Computed values

Compound  Space group  Functional  Result
AgCo2O4 (11-3) surface  P2/m  r²SCAN  surface energy 0.8 J m⁻²
Ba2Zr7O16  R-3  r²SCAN  E_form -3.7 eV atom⁻¹
Rh4GaGeAs2 (101) surface  Pm  r²SCAN+rVV10  surface energy 1.8 J m⁻²
platinum digermanide  Fm-3m  r²SCAN, with the LDA for the positron  lifetime of delocalized positrons in the perfect lattice 190 ps